Computed values

We ran r²SCAN+rVV10 on the ligand transfer O* + PCl3 → O-PCl2* + Cl*, which hands Cl to a top Hf atom (originally bonded to 6 O) on bare monoclinic HfO2(-111) (1.31 nm² cell) and found that its Cl-Hf separation at the saddle point (bond formed in the reaction) is 4.07 Å, its P-O separation at the saddle point (bond formed in the reaction) is 1.64 Å, its P-Cl separation at the saddle point (bond broken in the reaction) is 2.61 Å and its lower limit of the imaginary vibrational frequency at the transition state is 154 1/cm.